Computed values

compound  symmetry  system  theory  theoretical band gap [eV]
ZnAuZr2  P4/mmm  -  r2SCAN meta-GGA  0.00
In3N2P  P3m1  +1% uniaxial strain along [11-20]  r2SCAN meta-GGA  0.00